DFT results

DFT-r2SCAN predicts that a neutral lanthanum vacancy (V_La) in tetragonal Ge1 La1 Ti1 [P4/nmm, tetragonal] (La-rich) has a ΔEf of 2.90 eV.
r²SCAN+rVV10 with HSE06 band edges gives an aluminum atom occupying a zirconium lattice site (Al_Zr) in K2NiF4-type Ba2ZrS4 (remark: The perfect crystal gains by a distortion that a defect or a carrier set off in another calculation, so it is probably unstable at 0 K, and these numbers are for the undistorted form) a charge-state transition level (0/-1) referenced to the VBM of 0.43 eV and a charge-state transition level (0/-1) under the CBM of 0.93 eV.